DFT results

Formula	Functional	Remark	Result
amorphous Si71Li29 oxide	r2SCAN+rVV10	a learned potential made the glass	mean Born charge (Li) 1.06 e; mean Born charge (O) -1.64 e; mean Born charge (Si) 3.19 e
amorphous Hf₁₈.₄Zr₁₁.₂Al₄.₄O₆₅.₉	r2SCAN+rVV10	a learned potential made the glass	mean Born charge (Al) 3.09 e; mean Born charge (Hf) 5.03 e; mean Born charge (O) -2.47 e; mean Born charge (Zr) 5.09 e
melt-quenched amorphous (Al$_2$O$_3$)$_{0.493}$(ZrO$_2$)$_{0.507}$	r2SCAN+rVV10	a learned potential made the glass	mean Born charge (Al) 2.90 e; mean Born charge (O) -2.10 e; mean Born charge (Zr) 4.71 e
melt-quenched amorphous In$_2$O$_3$–ZnO–SnO$_2$ (53.8 mol% In$_2$O$_3$, 30.8 mol% ZnO, 15.4 mol% SnO$_2$)	r2SCAN+rVV10	a learned potential made the glass	mean Born charge (In) 3.24 e; mean Born charge (O) -2.13 e; mean Born charge (Sn) 3.95 e; mean Born charge (Zn) 2.14 e
melt-quenched amorphous SiO$_{0.63}$N$_{0.91}$	r2SCAN+rVV10	a learned potential made the glass	mean Born charge (N) -2.26 e; mean Born charge (O) -1.88 e; mean Born charge (Si) 3.25 e
amorphous Ta66Nb18Zr11La5 oxide	r2SCAN+rVV10	a learned potential made the glass	mean Born charge (La) 4.62 e; mean Born charge (Nb) 6.14 e; mean Born charge (O) -2.49 e; mean Born charge (Ta) 6.09 e; mean Born charge (Zr) 5.55 e
melt-quenched amorphous (Al$_2$O$_3$)$_{0.786}$(TiO$_2$)$_{0.214}$	r2SCAN+rVV10	a learned potential made the glass	mean Born charge (Al) 2.86 e; mean Born charge (O) -1.93 e; mean Born charge (Ti) 4.14 e
melt-quenched amorphous (TiO$_2$)$_{0.667}$(HfO$_2$)$_{0.258}$(Lu$_2$O$_3$)$_{0.075}$	r2SCAN+rVV10	a learned potential made the glass	mean Born charge (Hf) 5.29 e; mean Born charge (Lu) 4.03 e; mean Born charge (O) -2.57 e; mean Born charge (Ti) 5.05 e
melt-quenched amorphous (La$_2$O$_3$)$_{0.358}$(Al$_2$O$_3$)$_{0.308}$(HfO$_2$)$_{0.333}$	r2SCAN+rVV10	a learned potential made the glass	mean Born charge (Al) 2.72 e; mean Born charge (Hf) 4.63 e; mean Born charge (La) 4.05 e; mean Born charge (O) -2.30 e
melt-quenched amorphous Al$_{0.48}$La$_{0.23}$B$_{0.16}$Si$_{0.13}$O$_{0.93}$N$_{0.42}$	r2SCAN+rVV10	a learned potential made the glass	mean Born charge (Al) 2.70 e; mean Born charge (B) 1.97 e; mean Born charge (La) 3.99 e; mean Born charge (N) -2.37 e; mean Born charge (O) -2.06 e; mean Born charge (Si) 3.10 e
melt-quenched amorphous ZnO–In$_2$O$_3$ (78 mol% ZnO, 22 mol% In$_2$O$_3$)	r2SCAN+rVV10	a learned potential made the glass	mean Born charge (In) 3.18 e; mean Born charge (O) -2.12 e; mean Born charge (Zn) 2.11 e
melt-quenched amorphous Si$_{0.59}$Sr$_{0.33}$Ca$_{0.08}$O$_{0.65}$N$_{0.63}$	r2SCAN+rVV10	a learned potential made the glass	mean Born charge (Ca) 2.37 e; mean Born charge (N) -2.33 e; mean Born charge (O) -1.97 e; mean Born charge (Si) 2.93 e; mean Born charge (Sr) 2.45 e
melt-quenched amorphous Sb$_{33}$Te$_{35}$Se$_{32}$ (at.%)	r2SCAN+rVV10	a learned potential made the glass	mean Born charge (Sb) 3.61 e; mean Born charge (Se) -2.52 e; mean Born charge (Te) -1.11 e
amorphous Si80Sr12Ca8 oxide	r2SCAN+rVV10	a learned potential made the glass	mean Born charge (Ca) 2.32 e; mean Born charge (O) -1.68 e; mean Born charge (Si) 3.18 e; mean Born charge (Sr) 2.40 e
melt-quenched amorphous Si$_{0.38}$Ba$_{0.35}$B$_{0.27}$O$_{1.12}$N$_{0.26}$	r2SCAN+rVV10	a learned potential made the glass	mean Born charge (B) 1.94 e; mean Born charge (Ba) 2.64 e; mean Born charge (N) -2.10 e; mean Born charge (O) -1.85 e; mean Born charge (Si) 3.11 e
amorphous Hf62Si38 oxide	r2SCAN+rVV10	a learned potential made the glass	mean Born charge (Hf) 4.77 e; mean Born charge (O) -2.15 e; mean Born charge (Si) 3.54 e